We ran B3LYP-D4/C-PCM with 12 explicit outer waters on [Pd(OH)(H₂O)₃]⁺ in aqueous solution (singlet, square-planar structure) and found that its average Pd–O distance to the hydroxo ligands is 1.992 Å, its average Pd–Ow bond distance is 2.061 Å, its average number of hydrogen bonds donated to outer-sphere water molecules is 7 and its average number of H-bonds accepted from outer-shell waters is 3.7.
When aqueous [Pd(OH)2(H2O)4]²⁺ (octahedral, singlet) is calculated with B3LYP-D4/C-PCM with 12 explicit outer waters (remark: a structure keeps a stray imaginary mode), the average Pd–O distance to the hydroxo ligands is 1.950 Å, the average Pd–Ow bond distance is 2.043 Å, the average number of hydrogen bonds donated to outer-sphere water molecules is 9.3 and the average number of H-bonds accepted from outer-shell waters is 3.